harmonic transition-state theory on r2SCAN+rVV10//rev-vdW-DF2 predicts that the reaction SiH2Cl2* → SiHCl2* + H* on Ni-terminated δ-Ni2Si(100) (axes b < a < c) precovered with 5.7 Cl per nm² (1.05 nm² surface supercell) (remark: the same calculation in rev-vdW-DF2 missed its lab check on clean surfaces' barriers) has a log10 of the reaction probability per collision from the gas (300 °C, if the layer doesn't block it) of 0.0.

harmonic transition-state theory on r2SCAN+rVV10//rev-vdW-DF2 gives the surface reaction NH3_ads → NH2_ads + H_ads on Ir(111) with 9.7 × 10¹⁴ cm⁻² of preadsorbed O (1.03 nm² surface supercell) (remark: the same calculation in rev-vdW-DF2 missed its lab check on clean surfaces' barriers; the barrier may be too high, as the path starts above the reactants' lowest state; the layer rearranges into a higher form than its reference, and a lower one may exist; the search may have missed a lower arrangement of the layer) a log10 of the reaction probability per collision from the gas (300 °C, if the layer doesn't block it) of -7.5.

harmonic transition-state theory on r2SCAN+rVV10//rev-vdW-DF2 gives Si2H6* → SiH3SiH2* + H* on Ni/Si-terminated NiSi(111) with 2.6 preadsorbed PF3 per nm² (1.16 nm² surface supercell) (remark: the same calculation in rev-vdW-DF2 missed its lab check on clean surfaces' barriers; the layer rearranges into a higher form than its reference, and a lower one may exist; any barrier to entering the layer is left out) a log10 of the reaction probability per collision from the gas (300 °C, if the layer doesn't block it) of -1.4.

harmonic transition-state theory on optB88-vdW//rev-vdW-DF2 predicts that MoF5(ads) → MoF4(ads) + F(ads) on Mo(110) at a CH3 precoverage of 7.1 nm⁻² (1.12 nm² surface supercell) (remark: the same calculation in rev-vdW-DF2 missed its lab check on clean surfaces' barriers; the barrier may be too high, as the path starts above the reactants' lowest state; may be too fast, as any rise to the separated fragments isn't counted) has a log10 of the reaction probability per collision from the gas (300 °C, if the layer doesn't block it) of 0.0.

harmonic transition-state theory on RPBE//rev-vdW-DF2 gives Ru(CO)5* dissociation into Ru(CO)4* and CO* on Ru(0001) with 7.5 preadsorbed NH per nm² (1.59 nm² surface supercell) (remark: the layer has a lower arrangement that the search missed; any barrier to entering the layer is left out; may be too fast, as any rise to the separated fragments isn't counted) a log10 of the reaction probability per collision from the gas (300 °C, if the layer doesn't block it) of 0.0.

harmonic transition-state theory on optB88-vdW//rev-vdW-DF2 predicts that the reaction AlH3(N(CH3)3)* → AlH2(N(CH3)3)* + H* on Al-terminated Al3Ti(110) precovered with 6.4 I per nm² (1.4 nm² surface supercell) (remark: the same calculation in rev-vdW-DF2 missed its lab check on clean surfaces' barriers; the layer has a lower arrangement that the search missed; any barrier to entering the layer is left out; may be too fast, as any rise to the separated fragments isn't counted) has a log10 of the reaction probability per collision from the gas (300 °C, if the layer doesn't block it) of 0.0.

harmonic transition-state theory on r2SCAN+rVV10//rev-vdW-DF2 gives HI_ad → H_ad + I_ad on WSi2(112) (tetragonal, Si termination, preadsorbed O at 14.5 nm⁻²) (1.24 nm² surface supercell) (remark: the same calculation in rev-vdW-DF2 missed its lab check on clean surfaces' barriers; the layer has a lower arrangement that the search missed; the barrier may be too high, as the path starts above the reactants' lowest state; the surface itself rearranges; the layer rearranges into a higher form than its reference, and a lower one may exist; may include a further rebuilding of the surface) a log10 of the reaction probability per collision from the gas (300 °C, if the layer doesn't block it) of -16.8.

harmonic transition-state theory on r2SCAN+rVV10//rev-vdW-DF2 gives the reaction Rh(EtCp)(cod)* → Rh(cyclo[C(CHCH3)CHCHCHCH])(cod)* + H* on Rh(211) precovered with 11.2 H per nm² (1.78 nm² cell, cod: 1,5-cyclooctadiene) (remark: the same calculation in rev-vdW-DF2 missed its lab check on clean surfaces' barriers; the slab's lower magnetic state isn't used; may be too fast, as any rise to the separated fragments isn't counted) a log10 of the reaction probability per collision from the gas (300 °C, if the layer doesn't block it) of 0.0.

harmonic transition-state theory on optB88-vdW//rev-vdW-DF2 predicts that the reaction TiBr4* → TiBr3* + Br* on Al-terminated γ-TiAl(110) precovered with 8.8 CH3 per nm² (1.37 nm² cell) (remark: the same calculation in rev-vdW-DF2 missed its lab check on clean surfaces' barriers; the surface itself rearranges; counts from the reactant's rearranged layer; the top may be too high, as its layer is in a higher form than the reactant's; the search may have missed a lower arrangement of the layer; may include a further rebuilding of the surface; the layer is metastable; only an estimate, as no saddle converged; may be too fast, as any rise to the separated fragments isn't counted) has a log10 of the reaction probability per collision from the gas (300 °C, if the layer doesn't block it) of -6.5.

harmonic transition-state theory on optB88-vdW//rev-vdW-DF2 predicts that the SiH2I–I bond-breaking step SiH2I2* → SiH2I* + I* on Si-terminated NbSi2(10-12) with 7.8 CH3 nm⁻² preadsorbed (1.53 nm² surface supercell) (remark: the same calculation in rev-vdW-DF2 missed its lab check on clean surfaces' barriers; the saddle has no imaginary mode on a rigid slab; the surface itself rearranges; the layer rearranges into a higher form than its reference, and a lower one may exist; may include a further rebuilding of the surface; any barrier to entering the layer is left out; an earlier saddle may be higher) has a log10 of the reaction probability per collision from the gas (300 °C, if the layer doesn't block it) of -8.9.

harmonic transition-state theory on optB88-vdW//rev-vdW-DF2 gives the reaction MoF5* → MoF4* + F* on Si-terminated Mo3Si(110) precovered with 14.8 F per nm² (1.35 nm² cell) (remark: the same calculation in rev-vdW-DF2 missed its lab check on clean surfaces' barriers; the layer has a lower arrangement that the search missed; the surface itself rearranges; the layer rearranges into a higher form than its reference, and a lower one may exist; may include a further rebuilding of the surface; only an estimate, as no saddle converged; may be too fast, as any rise to the separated fragments isn't counted) a log10 of the reaction probability per collision from the gas (300 °C, if the layer doesn't block it) of -12.6.

harmonic transition-state theory on r2SCAN+rVV10//rev-vdW-DF2 gives the reaction ScCp3* → Sc(cyclo[CCHCHCHCH])Cp2* + H* on Al/Sc-terminated Al3Sc(111) precovered with 6.9 H per nm² (2.03 nm² cell) (remark: the same calculation in rev-vdW-DF2 missed its lab check on clean surfaces' barriers; the surface itself rearranges; the search may have missed a lower arrangement of the layer; any barrier to entering the layer is left out; only an estimate, as no saddle converged; may be too fast, as any rise to the separated fragments isn't counted) a log10 of the reaction probability per collision from the gas (300 °C, if the layer doesn't block it) of -2.2.

harmonic transition-state theory on RPBE//rev-vdW-DF2 gives Si2Cl6* dissociation to 2 SiCl3* on CoSi2(111) (Si-terminated) with a preadsorbed CO coverage of 3.6 nm⁻² (1.12 nm² surface supercell) (remark: only an estimate, as no saddle converged; may be too fast, as any rise to the separated fragments isn't counted) a log10 of the reaction probability per collision from the gas (300 °C, if the layer doesn't block it) of -27.5.

harmonic transition-state theory on optB88-vdW//rev-vdW-DF2 gives the decomposition of AlCl3* to AlCl2* + Cl* over Al/Rh-terminated RhAl(110) in the presence of preadsorbed atomic fluorine (11.9 atoms/nm²) (1.01 nm² surface supercell) (remark: the same calculation in rev-vdW-DF2 missed its lab check on clean surfaces' barriers; the surface itself rearranges; counts from the reactant's rearranged layer; may include a further rebuilding of the surface; any barrier to entering the layer is left out; may be too fast, as any rise to the separated fragments isn't counted) a log10 of the reaction probability per collision from the gas (300 °C, if the layer doesn't block it) of 0.0.

harmonic transition-state theory on RPBE//rev-vdW-DF2 predicts that the reaction CoH(PF3)4* → Co(PF3)4* + H* on Co/Si-terminated CoSi(100) precovered with 5.1 CH3 per nm² (1.56 nm² cell) (remark: the barrier may be too high, as the path starts above the reactants' lowest state; may be too fast, as any rise to the separated fragments isn't counted) has a log10 of the reaction probability per collision from the gas (300 °C, if the layer doesn't block it) of -23.2.

harmonic transition-state theory on rev-vdW-DF2 gives the reaction SiH2Cl2* → SiHCl2* + H* on Si-terminated IrSi(011) (axes b < a < c) precovered with 5.1 F per nm² (1.57 nm² cell) (remark: this method missed its lab check on clean surfaces' barriers; any barrier to entering the layer is left out) a log10 of the reaction probability per collision from the gas (300 °C, if the layer doesn't block it) of -0.4.

harmonic transition-state theory on RPBE//rev-vdW-DF2 predicts that the reaction Ru(dmbd)(CO)3* → Ru(dmbd)(CO)2* + CO* on Al-terminated RuAl(100) precovered with 1.9 CH3CH(CH2)CH3 per nm² (1.61 nm² cell, dmbd: 2,3-dimethylbutadiene) (remark: the saddle has no imaginary mode on a rigid slab; any barrier to entering the layer is left out; may be too fast, as any rise to the separated fragments isn't counted) has a log10 of the reaction probability per collision from the gas (300 °C, if the layer doesn't block it) of -17.3.

harmonic transition-state theory on optB88-vdW//rev-vdW-DF2 predicts that the reaction AlH3(N(CH3)3)* → AlH3* + N(CH3)3* on Al-terminated θ-CuAl2(001) precovered with 2.2 hfac per nm² (1.83 nm² cell, hfac: hexafluoroacetylacetonate) (remark: the same calculation in rev-vdW-DF2 missed its lab check on clean surfaces' barriers; the layer has a lower arrangement that the search missed; the surface itself rearranges; counts from the reactant's rearranged layer; the search may have missed a lower arrangement of the layer; no saddle, and the path may rise further; may be too fast, as any rise to the separated fragments isn't counted) has a log10 of the reaction probability per collision from the gas (300 °C, if the layer doesn't block it) of 0.0.

harmonic transition-state theory on r2SCAN+rVV10//rev-vdW-DF2 predicts that the reaction Ru(CO)4* → Ru(CO)3* + CO* on Ru/Si-terminated CsCl-type RuSi(110) precovered with 14.4 Si per nm² (0.97 nm² cell) (remark: the same calculation in rev-vdW-DF2 missed its lab check on clean surfaces' barriers; may be too fast, as any rise to the separated fragments isn't counted) has a log10 of the reaction probability per collision from the gas (300 °C) of 0.0.

harmonic transition-state theory on RPBE//rev-vdW-DF2 gives the MoOCl4* → MoOCl3* + Cl* step on Si-terminated t-MoSi2(112) at a CH3 precoverage of 6.5 nm⁻² (1.24 nm² surface supercell) (remark: the layer has a lower arrangement that the search missed; the barrier may be too high, as the path starts above the reactants' lowest state; the surface itself rearranges; the layer rearranges into a higher form than its reference, and a lower one may exist; may include a further rebuilding of the surface; any barrier to entering the layer is left out; may be too fast, as any rise to the separated fragments isn't counted) a log10 of the reaction probability per collision from the gas (300 °C, if the layer doesn't block it) of -27.3.

harmonic transition-state theory on RPBE//rev-vdW-DF2 predicts that the reaction SiHCl3* → SiHCl2* + Cl* on Si-terminated TaSi2(10-12) precovered with 3.9 N(CH3)2 per nm² (1.53 nm² cell) (remark: the barrier may be too low, as DFT didn't follow the whole path) has a log10 of the reaction probability per collision from the gas (300 °C, if the layer doesn't block it) of -20.2.

harmonic transition-state theory on optB88-vdW//rev-vdW-DF2 predicts that the reaction CO* → C* + O* on Al/Co-terminated CoAl(110) precovered with 6.6 O per nm² (0.91 nm² cell) (remark: the same calculation in rev-vdW-DF2 missed its lab check on clean surfaces' barriers; any barrier to entering the layer is left out) has a log10 of the reaction probability per collision from the gas (300 °C, if the layer doesn't block it) of 0.0.

harmonic transition-state theory on rev-vdW-DF2 predicts that the reaction Ti(CH3)2Cp2* → Ti(CH3)Cp2* + CH3* on Si-terminated C54-TiSi2(111) precovered with 8.8 Cl per nm² (1.82 nm² surface supercell) (remark: this method missed its lab check on clean surfaces' barriers; the barrier may be far too high, as the path may not begin at the reactant's lowest pose; the surface itself rearranges; counts from the reactant's rearranged layer; the top may be too high, as its layer is in a higher form than the reactant's; may include a further rebuilding of the surface; any barrier to entering the layer is left out; no saddle, and the path may rise further; may be too fast, as any rise to the separated fragments isn't counted) has a log10 of the reaction probability per collision from the gas (300 °C, if the layer doesn't block it) of -4.8.